Simulation summary

near-interface V_O in the nitrided-SiO₂-on-Si(001) system, a-SiO₂ side, 4.0 Å from interface 1, site with 2 Si nearest neighbors by TASK (remark: one site in one model; the same calculation in HSE06 missed its lab check) -> spacing of the (q/q−1) and (q+1/q) charge transition levels, U_eff = ε(q/q−1) − ε(q+1/q), at q = +1 -1.54 eV
subsurface interstitial O in stepped Ir(211), 1.4 × 10¹⁴ O atoms/cm², most stable position down to a depth of 2.15 Å by rev-vdW-DF2 -> signed vertical distance of O above the clean slab's top atoms -1.96 Å, shortest d(O–Ir) 1.99 Å, Bader charge on O -0.82 e
free monolayer of h-BN, one impact of a neutral 25 eV Cl atom, incident along the normal, on a line that passes 0.71 Å from B at the top and 0.73 Å from N at the top, slab at 0 K, at the moment of the greatest force on the projectile by r2SCAN molecular dynamics (remark: one trajectory, not a mean) -> force acting on the projectile 35.5 eV/Å, projectile–nearest B distance 1.38 Å, depth of the projectile relative to the highest host atom (positive below, negative above) -1.08 Å, kinetic energy of the projectile 8.75 eV
wurtzite GaN in P63mc, Pd on Ga's site, neutral, 3 unpaired electrons by GGA-PBEsol -> d(Pd–N) for the 4 closest N atoms 2.08 Å, Pd–N stretching force constant for the 4 nearest N neighbors 6.4 eV/Å²
short-circuit capacitor model of (001) Hf₀.₅Zr₀.₅O₂ in the monoclinic P21/c structure, contacted on both sides by TaN(111) with Ta termination, 8 cation planes thick, ordered alloy, clamped to the polar phase's lattice, twofold axis a along the polar phase's long axis, rock-salt TaN strained to fit the film, abrupt single-domain model by LDA on r2SCAN+rVV10 geometries (remark: not checked against measurements; an electrode reconstructed in the reference capacitor) -> energy difference ΔE with respect to the equivalent polar-film capacitor -43 meV per formula unit
InGaZnO₄ in P2/m, Al_Ga-V_Zn complex, cation-ordered structure, total magnetic moment 1 μB for q = +1 and 0 μB for q = 0 by DD-r2SCAN (remark: one charge is never the lowest (negative U); such values missed their lab check) -> reorganisation energy λ for q = +1, starting at the q = 0 equilibrium geometry 1.44 eV, dimensionless Huang–Rhys coupling constant S for the defect relaxing in charge state +1 from its charge 0 geometry 41, effective phonon frequency ħΩ for charge state +1 in the +1/0 configuration coordinate diagram 31 meV, reorganisation energy λ for q = 0, starting at the q = +1 equilibrium geometry 1.66 eV, dimensionless Huang–Rhys coupling constant S for the defect relaxing in charge state 0 from its charge +1 geometry 45, effective phonon frequency ħΩ for charge state 0 in the +1/0 configuration coordinate diagram 34 meV
the reaction Ru(dmbd)(CO)3* → Ru(CH3C(CH)C(CH2)CH3)(CO)3* + H* on Ru(10-15) precovered with 11.8 H per nm², 1.69 nm² cell, dmbd: 2,3-dimethylbutadiene by rev-vdW-DF2 (remark: this method missed its lab check on clean surfaces' barriers; the clean surface was searched harder than the layer; it binds differently on the clean surface) -> transition-state destabilization relative to the clean surface, both energies referenced to the gas (positive = less stable) 2.28 eV
a-In–Ga–Zn–O with cation ratio In:Ga:Zn = 1:1:2, Zn atom (bonded to 4 O; 2.59 Å from the defect) at interstitial H (charge +1; as a hydroxyl; nearest metals Ga at 2.5 Å, Zn at 2.6 Å, Ga at 2.7 Å, In at 2.7 Å and In at 2.8 Å) by HSE06 on r2SCAN geometries (remark: such values missed their lab check; a learned potential made the glass; includes a lasting rearrangement of the glass) -> nuclear quadrupole coupling constant C_Q of ⁶⁷Zn -24.7 MHz
aqueous Si-O bond cleavage of Si(OH)F₂-OH by HF plus HCl, 3 additional explicit water molecules, 1 M preassociated etchant, associative pathway by PBE0-D3(BJ)/SMD//B3LYP-D4 (remark: this method missed its lab check) -> ΔG_PC relative to isolated reactants (T = 25 °C) 3.5 kJ/mol
NiSi₂ in Fm3̄m, Y impurity, chemical-potential range limited by precipitation of the pure elements or by vacancies forming spontaneously, without other compounds as competing phases by RPBE on r2SCAN geometries (remark: the same calculation in r2SCAN missed its lab check; this route is in doubt) -> Q (V_Ni mechanism, equilibrium, Ni-rich, from the most stable site) 6.59 eV, equilibrium E_a for Ni-vacancy-assisted diffusion from the ground-state site, Si-rich 4.24 eV
cleavage of the Si-C bond in SiF₃-C₆H₅ by aqueous HF₂⁻, a cluster model for as-deposited and plasma-treated low-k dielectrics, 3 additional explicit water molecules, 1 M etchant, associative mechanism by ωB97M-V/C-PCM//B3LYP-D4 (remark: this method missed its lab check) -> free energy of activation ΔG_act (25 °C, max. rise from reactants or any prior minimum) 86.0 kJ/mol, decadic logarithm of the Eyring–Polanyi rate per bond in s⁻¹ at 25 °C with etchant at 1 mol dm⁻³ -2.3
Si(OEt)4 adsorbed on hydroxylated β-Ga2O3(010), with 5.8 terminal OH and 5.8 bridging OH per nm², coverage 0.73 × 10¹⁴ cm⁻², molecular state by ωB97M-V//r2SCAN+rVV10 (remark: not checked against measurements) -> adsorption energy E_ads (negative = exothermic) -1.23 eV